{"compound": "(112̄1) symmetric tilt boundary of hcp ruthenium with tilt axis [11̄00]", "system": "40-site bicrystal, 4.7 Å wide at its narrowest, GBs every 13 Å, 450 eV basis cutoff, strained along the GB normal at 0 K with lateral lattice constants fixed, ε = 0 at the pristine bicrystal length, positive = tensile", "method": "PBEsol", "remark": "not fully relaxed", "normal stress (at 13.5% strain) [GPa]": 25.1, "normal stress (at 15% strain) [GPa]": 26.5}